Simulation summary

Q: What does DFT (PBE) give for the neutral V_Mo defect in Pb2MoHfS4 (space group P-6m2, No. 187) (32 atoms per supercell, pure elements as reference) (remark: doubtful: it includes the strain energy of another functional's geometry)?
A: The formation energy is 3.25 eV.

Task: estimate the DFT (PBE) result for the neutral Hf_Sn defect (site 1 of 2) in Sn3HfO8 (space group Cmmm, No. 65) (24 atoms per supercell, pure elements as reference).
Answer: formation energy -5.51 eV

Q: What does DFT (PBEsol) give for the neutral In_i defect in wurtzite InN (36-atom simulation cell, In-rich chemical potentials)?
A: The formation energy is 5.75 eV.

Q: What does MACE-MPA-0 (machine-learned potential) give for the neutral V_Y defect in Al2Y (space group Fd-3m, No. 227) (24-atom simulation cell, Y-rich chemical potentials)?
A: The formation energy is 2.37 eV.

Q: What does DFT (PBEsol) give for the neutral V_Al defect in AlIn3P3Sb (space group R3m, No. 160) (32 atoms per supercell, pure elements as reference) (remark: doubtful: it includes the strain energy of another functional's geometry)?
A: The formation energy is 3.58 eV.

Task: estimate the DFT (r2SCAN) result for the neutral V_Ta defect in NbTaTiC3 (space group P3m1, No. 156) (24 atoms per supercell, pure elements as reference) (remark: doubtful: it includes the strain energy of another functional's geometry).
Answer: formation energy 5.37 eV

Task: estimate the PET-OMat-S (machine-learned potential) result for the neutral V_Ni defect in NiAs2 (space group P-1, No. 2) (30-atom simulation cell, Ni-rich chemical potentials).
Answer: formation energy 1.25 eV

Q: What does DFT (LDA) give for a neutral Ge vacancy (5-fold site) in CaBe2Ge2 (space group P4/nmm) (30-atom cell, from the pure elements) (remark: doubtful: it includes the strain energy of another functional's geometry)?
A: The formation energy is 3.20 eV.

Task: estimate the PET-OMat-S (machine-learned potential) result for the neutral V_Se defect in HgCd2SeTe2 (space group P3m1, No. 156) (24 atoms per supercell, pure elements as reference).
Answer: formation energy 2.43 eV

Task: estimate the PET-MAD-S 1.6+D3(BJ) (machine-learned potential) result for a neutral Cu-on-Se antisite in BaCu2Se2 (space group I4/mmm) (25-atom cell, from the pure elements).
Answer: formation energy 3.37 eV

Task: estimate the DFT (PBEsol) result for the neutral V_Mo defect (site 1 of 2) in δ-MoN (space group P6_3mc, No. 186) (32-atom simulation cell, Mo-rich chemical potentials).
Answer: formation energy 1.39 eV

Q: What does DFT (r2SCAN) give for the neutral V_Nb defect in perovskite-type NbRbO3 (space group Amm2, No. 38) (30 atoms per supercell, pure elements as reference)?
A: The formation energy is 13.55 eV.

Q: What does DFT (PBE) give for a neutral Se vacancy in ZnCr2Se4 (space group Fd-3m) (28-atom cell, from the pure elements)?
A: The formation energy is 2.82 eV.

Q: What does DFT (PBEsol) give for the neutral V_Si defect (site 2 of 4) in TiHfSi4 (space group Amm2, No. 38) (30 atoms per supercell, pure elements as reference)?
A: The formation energy is 1.03 eV.

Q: What does PET-OMat-S (machine-learned potential) give for a neutral Mg vacancy in MgCdTe2 (space group P3m1) (36-atom cell, from the pure elements)?
A: The formation energy is 3.14 eV.

Task: estimate the PBE+D3 result for a neutral Ge vacancy in GeSi3C4 (space group P3m1) (32-atom cell, from the pure elements) (remark: doubtful: it includes the strain energy of another functional's geometry).
Answer: formation energy 5.82 eV

Q: What does DFT (PBE) give for a neutral Co-on-Ni antisite in NiCo2S4 (space group I41/amd) (28-atom cell, from the pure elements)?
A: The formation energy is 0.20 eV.

Q: What does r²SCAN+D3(BJ) give for the neutral Ga_Te defect in Ga4TeSe2S (space group P3m1, No. 156) (32 atoms per supercell, pure elements as reference) (remark: doubtful: it includes the strain energy of another functional's geometry)?
A: The formation energy is 2.71 eV.

Task: estimate the MACE-MPA-0+D3(BJ) (machine-learned potential) result for a neutral Ga vacancy (site 2 of 3) in InGa3S4 (space group P3m1) (32-atom cell, from the pure elements).
Answer: formation energy 3.03 eV

Task: estimate the SevenNet-0 (machine-learned potential) result for the neutral V_As defect (next to 1 As, 2 Os and 1 Ru) in RuOsAs4 (space group P2/m, No. 10) (24 atoms per supercell, pure elements as reference).
Answer: formation energy 1.88 eV

Task: estimate the DFT (PBE) result for the neutral V_Mo defect (site 4 of 5) in Mo5WTaP7 (space group P3m1, No. 156) (42 atoms per supercell, pure elements as reference).
Answer: formation energy 2.27 eV

Task: estimate the DFT (PBEsol) result for the neutral V_Ti defect (site 1 of 3) in Ti3TaSi4 (space group Pmmm, No. 47) (32 atoms per supercell, pure elements as reference).
Answer: formation energy 2.07 eV

Task: estimate the vdW-DF-C09 result for the neutral V_Al defect in fluorite-type CuAl2 (space group Fm-3m, No. 225) (24-atom simulation cell, Al-rich chemical potentials) (remark: doubtful: it includes the strain energy of another functional's geometry).
Answer: formation energy 2.20 eV

Task: estimate the MS2 result for the neutral Pb_Si defect in PbSiGe2 (space group R3m, No. 160) (28 atoms per supercell, pure elements as reference) (remark: doubtful: it includes the strain energy of another functional's geometry).
Answer: formation energy 0.19 eV